compound & space group & system & theory & remark & result \\
\hline
hydrogen-passivated Si₀.₅Ge₀.₅(100)-2×1 surface with a single H bonded to every dimer atom & - & etch step (*Ge)(*GeH)(*Si)SiH + H2O2(g) → (*Ge)(*GeH)SiH(OH) + *Si(OH) (H2O2 breaking the Si-Si back bond), central Si, starting bonds to H/Si/Ge/Ge = 1.49/2.36/2.40/2.45 Å, dissociation of the 2.36 Å bond, 1.22 nm² per cell & RPBE//r2SCAN+rVV10 & not checked against measurements; one random arrangement of the alloy & reaction energy (from the separated reactants to the product) -3.30 eV \\
amorphous 3:1:1 indium-gallium-zinc oxide & - & O atom (bonded to 2 In and 1 Ga; 3.00 Å from the defect) at an O vacancy holding one H (charge -1; as H on metal; the missing O was bonded to 3 In; nearest metals In at 1.8 Å, In at 1.9 Å, In at 2.1 Å, Ga at 3.5 Å and In at 3.7 Å) & LAK on r2SCAN geometries & such values missed their lab check; a learned potential made the glass; it may ionize in a larger cell; metals trap two of the electrons, and in HSE06 such forms are almost never as stable as charge +1 & quadrupole coupling C_Q of ¹⁷O 5.00 MHz \\
W (wolfram) & Im3̄m & yttrium replacing tungsten at the pure edge (1/2)⟨111⟩ dislocation, b = 1/2⟨111⟩, line direction ⟨112⟩, slip plane (110), defect spacing of 7.7 Å along the line & r2SCAN on PBEsol geometries & this method missed its lab check & binding energy to the dislocation (positive if they attract) 2.48 eV \\
Si(100)-(2×1), with one H on each dimer atom & - & ordered monolayer of the alkyne C6H10 (Si-H* + R-C≡CH → Si-CH=CHR*, R = butyl), 3.38 molecules per nm², 2 per cell & rev-vdW-DF2 & not checked against measurements & reaction energy per molecule (from the uncoated surface and the gas, negative if favourable) -2.31 eV; reaction energy per area (from the uncoated surface and the gas, negative if favourable) -7.8 eV/nm² \\